{"compound": "the reaction AlF2* → AlF* + F* on Mo(110)", "method": "harmonic transition-state theory on r2SCAN+rVV10//rev-vdW-DF2", "remark": "the same calculation in rev-vdW-DF2 missed its lab check on barriers", "log10 of the forward rate constant in s⁻¹ (200 °C)": 7.3, "log10 of the forward rate constant in s⁻¹ (300 °C)": 8.2, "log10 of the forward rate constant in s⁻¹ (400 °C)": 8.9, "log10 of the backward rate constant in s⁻¹ (300 °C, per site at unit coverages)": 9.2}
{"compound": "the reaction SiF2CH3* → CH3* + SiF2* on Ru(0001)", "method": "harmonic transition-state theory on r2SCAN+rVV10//rev-vdW-DF2", "remark": "the same calculation in rev-vdW-DF2 missed its lab check on barriers", "log10 of the forward rate constant in s⁻¹ (200 °C)": 9.6, "log10 of the forward rate constant in s⁻¹ (300 °C)": 10.1, "log10 of the forward rate constant in s⁻¹ (400 °C)": 10.4, "log10 of the backward rate constant in s⁻¹ (300 °C, per site at unit coverages)": 6.6}
{"compound": "O-transfer step from adsorbed OSiO to the Rh(211) surface, OSiO* → SiO* + O*", "method": "harmonic transition-state theory on r2SCAN+rVV10//rev-vdW-DF2", "remark": "the same calculation in rev-vdW-DF2 missed its lab check on barriers; the slab's lower magnetic state isn't used", "log10 of the forward rate constant in s⁻¹ (200 °C)": -3.7, "log10 of the forward rate constant in s⁻¹ (300 °C)": -0.8, "log10 of the forward rate constant in s⁻¹ (400 °C)": 1.3, "log10 of the backward rate constant in s⁻¹ (300 °C, per site at unit coverages)": 2.3}
{"compound": "H-transfer step from adsorbed CH3C(O)O to the Ir(111) surface, CH3C(O)O* → CH2C(O)O* + H*", "method": "harmonic transition-state theory on RPBE//rev-vdW-DF2", "log10 of the forward rate constant in s⁻¹ (200 °C)": -4.1, "log10 of the forward rate constant in s⁻¹ (300 °C)": -1.2, "log10 of the forward rate constant in s⁻¹ (400 °C)": 0.8, "log10 of the backward rate constant in s⁻¹ (300 °C, per site at unit coverages)": 5.9}
{"compound": "the reaction SiClF2* → SiF2* + Cl* on Ni-terminated δ-Ni2Si(100) (axes b < a < c)", "method": "harmonic transition-state theory on optB88-vdW//rev-vdW-DF2", "remark": "the same calculation in rev-vdW-DF2 missed its lab check on barriers", "log10 of the forward rate constant in s⁻¹ (200 °C)": 7.8, "log10 of the forward rate constant in s⁻¹ (300 °C)": 8.7, "log10 of the forward rate constant in s⁻¹ (400 °C)": 9.3, "log10 of the backward rate constant in s⁻¹ (300 °C, per site at unit coverages)": 9.9}
{"compound": "reaction AlH3(N(CH3)3)* → AlH3* + N(CH3)3* on Al/Sc-terminated Al3Sc(111) precovered with 16.4 Al per nm²", "system": "A = 1.16 nm²", "method": "harmonic transition-state theory on optB88-vdW//rev-vdW-DF2", "remark": "the same calculation in rev-vdW-DF2 missed its lab check on clean surfaces' barriers; the surface itself rearranges; the layer rearranges into a lower form than its reference; only an estimate, as no saddle converged; may be too fast, as any rise to the separated fragments isn't counted", "log10 of the forward rate constant in s⁻¹ (200 °C)": 7.4, "log10 of the forward rate constant in s⁻¹ (300 °C)": 8.5, "log10 of the forward rate constant in s⁻¹ (400 °C)": 9.3, "log10 of the reaction probability per collision from the gas (300 °C)": 0.0}
{"compound": "the reaction CCCHCHCHCHCHO* → CCCHCHCHCHCO* + H* on Cu(111)", "method": "harmonic transition-state theory on rev-vdW-DF2", "remark": "this method missed its lab check on barriers", "log10 of the forward rate constant in s⁻¹ (200 °C)": 1.4, "log10 of the forward rate constant in s⁻¹ (300 °C)": 3.7, "log10 of the forward rate constant in s⁻¹ (400 °C)": 5.2, "log10 of the backward rate constant in s⁻¹ (300 °C, per site at unit coverages)": 7.2}
{"compound": "reaction CH2CCHC* → CH2C* + CHC* on Si-terminated PtSi(011) (axes b < a < c)", "method": "harmonic transition-state theory on rev-vdW-DF2", "remark": "this method missed its lab check on barriers", "log10 of the forward rate constant in s⁻¹ (200 °C)": -3.8, "log10 of the forward rate constant in s⁻¹ (300 °C)": -0.5, "log10 of the forward rate constant in s⁻¹ (400 °C)": 1.8}